* Ta2Sr2O7 [Fd-3m]: PBE density 6.966 g/cm³, mean distance to the nearest neighbour 2.096 Å, lattice constant a 10.74 Å, mean distance from the Sr site to its 2 nearest neighbours 2.325 Å
* GeBiSbSe4 [I-4m2]: PBE (remark: doubtful: it includes the strain energy of another functional's geometry) formation energy -0.18 eV per atom
* alpha-PbCsI3: PBE lattice constant a 6.398 Å, density 4.569 g/cm³, mean distance to the nearest neighbour 3.464 Å, shortest distance from I to its first shell of neighbours 3.199 Å, longest distance from I to its first shell of neighbours 3.199 Å; vs observed: a = 6.289 Å (cubic perovskite)
* PI3 [P63]: HSE06@PBE calculated band gap 2.76 eV
* Cd2SeTe [P2]: PBEsol mean distance from the Cd site to its 4 nearest neighbours 2.758 Å
* AlGa3N4 [Cm]: r2SCAN density 5.429 g/cm³, mean distance to the nearest neighbour 1.919 Å, lattice constant a 11.66 Å, lattice constant b 3.167 Å, lattice constant c 5.483 Å, β of the conventional cell 118.0 °
* SnSiO4 [I41/amd]: PBEsol hole mass (harmonic mean over directions) 2.417 m_e
* CoFe3B4 [Pm]: PW91 density of states within about 0.2 eV of the Fermi level 0.670 states/eV per atom, spin polarisation near the Fermi level -72.24 %, largest spin moment on one atom 1.256 μB
* NbTaCN [P4/mmm]: PBE volume 11.0 Å³ per atom
* As4S3Se3, 2D form, biaxial in-plane strain ε = +2%: PBE+D3 (remark: doubtful) electron affinity 4.60 eV
* Mo2W2S7Se [Pm], -1% (001) biaxial strain: LDA calculated band gap 0.77 eV
* BaAg2SnS4 [I222], +1% biaxial strain in the (001) plane, other dimensions held: GLLB-SC calculated smallest direct gap 2.099 eV
* SnGe3Si2As8 [Pm]: LDA (remark: doubtful: it includes the strain energy of another functional's geometry) formation energy 0.19 eV per atom
* delta′-Ti2N [I41/amd], +3% biaxial strain in the (001) plane, other dimensions held: optB88-vdW (remark: doubtful: it includes the strain energy of another functional's geometry) energy relative to the unstrained cell 4.415 meV/atom
* WMo2Si6 [C222], -1% uniaxial strain along [100]: HSE06 (remark: doubtful: the step to a band edge, which was taken from another method's bands, may not hold here) calculated band gap 0.44 eV
* HfSi5N8 [Pm]: GFN1-xTB (tight binding) bulk modulus 163 GPa
* wurtzite AlP [P63mc], -1% (0001) biaxial strain: GFN1-xTB (tight binding) volume 21.2 Å³ per atom
* Ti2Zr3HfN6 [P-3m1], under uniaxial strain of +1% in the [11-20] direction: PBE density of states within about 0.4 eV of the Fermi level 0.341 states/eV per atom
* Au [Im-3m]: AM05 (remark: doubtful) density of states within about 0.2 eV of the Fermi level 0.280 states/eV per atom
* CsAsI4 [Cmmm]: r2SCAN volume 50.4 Å³ per atom
* GeSiO4 [Cmmm], ε = +1.5% along [100], all other strain components zero: PBE0@PBE calculated smallest direct gap 5.639 eV
* 2H-SnS2 [P-3m1], +2.4% biaxial strain in the (0001) plane: PBE+D3(BJ) lattice constant a 3.755 Å, lattice constant c 5.662 Å, density 4.390 g/cm³, mean distance to the nearest neighbour 2.607 Å, shortest distance from S to its first shell of neighbours 2.607 Å, longest distance from S to its first shell of neighbours 2.607 Å; vs observed: unstrained SnS2 (berndtite C6, P-3m1): a = 3.639, c = 5.868 Å; unstrained SnS2 (hexagonal, P-3m1): density 4.5 g/cm³
* NiFe [P-6m2]: WC formation energy 0.01 eV per atom
* ZrSi3C4 [P3m1]: r²SCAN+rVV10 (remark: doubtful: it includes the strain energy of another functional's geometry) formation energy -0.21 eV per atom